First-principles data

[r2SCAN] lenaite (AgFeS2): rigidity modulus = 16.2 GPa, Young's modulus of elasticity = 44.9 GPa, ν = 0.39, density = 4.55 g/cm3, K = 66.0 GPa, elastic anisotropy (universal index) = 0.40 [experimental value: density 4.53 g/cm³ (chalcopyrite)]
[r2SCAN] SrPt4Ga2 (space group P42/mnm): ⟨V_Bader⟩(Sr) = 17.0 Å³, ⟨V_Bader⟩(Pt) = 20.4 Å³, ⟨V_Bader⟩(Ga) = 12.7 Å³
[r2SCAN] HfCoIrGa (space group F-43m, cubic) (remark: metallic, and in good metals electrons carry most of the heat): B/G ratio = 2.64, longitudinal sound velocity = 4.63 km/s, transverse elastic wave velocity vt = 2.32 km/s, mean sound velocity vm = 2.61 km/s, Debye temperature = 316 K, minimum lattice thermal conductivity = 0.85 W m-1 K-1
[r2SCAN] ScZr2Fe3 (space group P4/mmm): ⟨V_Bader⟩(Sc) = 11.3 Å³, ⟨V_Bader⟩(Zr) = 14.7 Å³, ⟨V_Bader⟩(Fe) = 19.2 Å³
[r²SCAN+rVV10] Na7USe6 (space group R3, rhombohedral): E_f = -1.29 eV per atom
[r2SCAN] LiSr2CuN2 (space group P4_2/mnm, tetragonal): cell volume per atom = 17.6 Å^3/atom
[r2SCAN] Ir3Zn5 (space group I4/mmm, tetragonal): imaginary dielectric function ε2 (interband only) at 3 eV = 11, imaginary dielectric function ε2 (interband only) at 5 eV = 7.3
[r²SCAN+rVV10 shifted to the HSE06 gap] K3Cu3Ta2Se8 (space group C2/c, monoclinic): n∞ = 2.37, optical permittivity ε_opt = 5.61, n(589 nm) = 2.57, long-wavelength Δn = 0.160, Δn(589 nm) = 0.201, V-number = 7.7
[r2SCAN] Ca3Ag2Au4 (space group C2/m, monoclinic): ρλ along the worst axis = 24.6 ×10⁻¹⁶ Ω m²
[r²SCAN+U] AgCoF4 (space group P-1): electric field gradient Vzz at Ag = -6.26 ×10²¹ V/m², silver electric field gradient (EFG) asymmetry parameter = 0.65, electric field gradient Vzz at Co = 9.90 ×10²¹ V/m², cobalt electric field gradient (EFG) asymmetry parameter = 0.49, absolute value of the nuclear quadrupole coupling constant of cobalt = 101 MHz, maximum cobalt nuclear quadrupole resonance (NQR) frequency = 21.0 MHz
[r²SCAN+rVV10] C16H13N3O2 (space group P-1, triclinic): occupation n_2p per N atom = 2.9, occupied N 2p band centre relative to the VBM = -4.65 eV
[r²SCAN+rVV10] Cs2LaPrS4 (space group P2/m) (remark: 4f levels left out): E_hull = 2 meV atom⁻¹, density = 4.39 g/cm3
[r2SCAN] Ni12GeB5 (space group Immm, orthorhombic): imaginary dielectric function ε2 (interband only) at 3 eV = 9.6, imaginary dielectric function ε2 (interband only) at 5 eV = 7.6
[r2SCAN] MnAuAl2 (space group P4/mmm): E_f = -0.35 eV per atom
[r²SCAN+rVV10] C12H17ClFNO (space group P21): occupation n_2p per N atom = 3.7, occupied N 2p band centre relative to the VBM = -7.31 eV, occupation n_3p per Cl atom = 5.7, occupied Cl 3p band centre relative to the VBM = -0.67 eV, occupation n_2p per F atom = 5.3, occupied F 2p band centre relative to the VBM = -5.54 eV
[r²SCAN+rVV10] ordered Ba1.5Sr0.5LaTe3 (space group C2/m, monoclinic): ⟨V_Bader⟩(Ba) = 29.4 Å³, ⟨V_Bader⟩(Sr) = 20.6 Å³, ⟨V_Bader⟩(La) = 25.1 Å³, ⟨V_Bader⟩(Te) = 50.0 Å³